r2SCAN+rVV10 gives the reaction O-H* + BuCN → O-(BuCN·H)* (BuCN = pentanenitrile) on methyl-functionalized amorphous SiO2 (model of SiOCH) with 2.8 Si-CH3/nm² and 1.4 OH/nm² (1.45 nm² cell) (remark: this method missed its lab check on barriers; one patch of a glass that a learned potential made; the slab may have a lower form) an activation barrier (from the adsorbed state) of 2.13 eV and a transition-state energy (relative to the separated reactants) of 1.23 eV.

r2SCAN+rVV10 gives the reaction PH3(g) + H* → PH2* + H2(g) (exchange with a surface group; the two bonds swap partners) at a surface Si atom on hydrogen-passivated silicon (001) surface with 2×1 periodicity (2.36 nm² cell) (remark: not checked against measurements) an activation barrier (from the adsorbed state) of 2.12 eV, a transition-state energy (relative to the separated reactants) of 1.92 eV, a reverse barrier (from the adsorbed products) of 2.22 eV and an overall barrier (largest rise from any state to a later one, desorption included) of 2.12 eV.